compound; space group; theory; result
TaMnRhGa; F-43m; DFT (r2SCAN); "d_NN(Rh–Ga) 2.62 Å; d_NN(Ta–Mn) 2.62 Å"
CaGeS2; No. 31; DFT (r2SCAN); "d_NN(Ge–S) 2.51 Å; d_NN(Ca–S) 2.80 Å"
FrKF4; No. 15; DFT (r2SCAN); "minimum F–F interatomic distance 1.97 Å; d_NN(K–F) 2.68 Å; d_NN(Fr–F) 3.01 Å"
Ca3Ag6Ga5; No. 59; DFT (r2SCAN); "d_NN(Ag–Ga) 2.61 Å; minimum Ga–Ga interatomic distance 2.63 Å; minimum Ag–Ag interatomic distance 2.79 Å; d_NN(Ca–Ag) 3.09 Å"
TaNb3Ru6; No. 11; DFT (r2SCAN); "d_NN(Ta–Ru) 2.51 Å; d_NN(Nb–Ru) 2.58 Å"
TiPd3In2; P4/mmm; DFT (r2SCAN); "d_NN(Ti–Pd) 2.70 Å; d_NN(Pd–In) 2.83 Å"
V2Co3Rh3; Pmmm; DFT (r2SCAN); "d_NN(Co–Rh) 2.56 Å; minimum Co–Co interatomic distance 2.57 Å; d_NN(V–Rh) 2.57 Å"
Nd2Cu(SO4)2(TeO3)2; No. 2; r2SCAN+U; "d_NN(S–O) 1.46 Å; d_NN(Te–O) 1.89 Å; d_NN(Cu–O) 1.95 Å; d_NN(Nd–O) 2.39 Å"
AgCrTiS4; I212121; DFT (r2SCAN); "d_NN(Ti–S) 2.39 Å; d_NN(Cr–S) 2.43 Å; d_NN(Ag–S) 2.45 Å"
Sr4Ca5La; No. 123; DFT (r2SCAN); "d_NN(Ca–La) 3.82 Å; d_NN(Sr–Ca) 4.08 Å; minimum Ca–Ca interatomic distance 4.12 Å; minimum Sr–Sr interatomic distance 4.12 Å"
Cs2CeAu2Se4; C2/m; r2SCAN+rVV10; "d_NN(Au–Se) 2.55 Å; d_NN(Ce–Se) 2.91 Å; d_NN(Cs–Se) 3.55 Å"
Rb4La3ScSe8; No. 166; r2SCAN+rVV10; "d_NN(Sc–Se) 2.81 Å; d_NN(La–Se) 2.99 Å; d_NN(Rb–Se) 3.40 Å"
Ti4TaPd3; No. 47; DFT (r2SCAN); "d_NN(Ti–Pd) 2.72 Å; d_NN(Ti–Ta) 2.81 Å"
Cd3PuO6; No. 148; DFT (r2SCAN); "d_NN(Pu–O) 2.01 Å; d_NN(Cd–O) 2.18 Å"
LaCo2SnSb; No. 129; DFT (r2SCAN); "d_NN(Co–Sb) 2.49 Å; d_NN(Co–Sn) 2.57 Å; d_NN(La–Co) 3.30 Å"
C5H7Cl3O; No. 14; r2SCAN+rVV10; "d_NN(C–H) 1.09 Å; d_NN(C–O) 1.21 Å; d_NN(C–Cl) 1.77 Å"
YAgGa2; No. 63; DFT (r2SCAN); "minimum Ga–Ga interatomic distance 2.53 Å; d_NN(Ag–Ga) 2.75 Å; d_NN(Y–Ga) 3.02 Å"
MnInF3; No. 40; r2SCAN+U; "d_NN(Mn–F) 1.99 Å; d_NN(In–F) 2.24 Å"
CrRh8Pt2; No. 12; DFT (r2SCAN); "minimum Rh–Rh interatomic distance 2.62 Å; d_NN(Cr–Rh) 2.66 Å; d_NN(Rh–Pt) 2.70 Å"
Na2U3S8; No. 12; r2SCAN+rVV10; "d_NN(U–S) 2.59 Å; d_NN(Na–S) 2.87 Å"
Sr2IrSn8; No. 123; DFT (r2SCAN); "d_NN(Ir–Sn) 2.82 Å; minimum Sn–Sn interatomic distance 2.99 Å; d_NN(Sr–Sn) 3.37 Å"
KAg2MoBr8; P-1; r2SCAN+U+rVV10; "d_NN(Mo–Br) 2.55 Å; d_NN(Ag–Br) 2.66 Å; d_NN(K–Br) 3.19 Å"
Nb4NiP; P4/mcc; DFT (r2SCAN); "minimum Ni–Ni interatomic distance 2.48 Å; minimum P–P interatomic distance 2.48 Å; d_NN(Nb–P) 2.61 Å"
MgPd4Zn3; P4/mmm; DFT (r2SCAN); "d_NN(Pd–Zn) 2.63 Å; d_NN(Mg–Pd) 2.69 Å"